Computed values

[ωB97M-V//PBE0-D3(BJ)] gas-phase reaction GaMe2(NiPr2) → GaHMe2 + iPrN=CMe2 (remark: not checked against measurements): ΔGr at 500 K and 1 bar = 12 kJ mol⁻¹, ΔGr at 700 K and 1 bar = -27 kJ mol⁻¹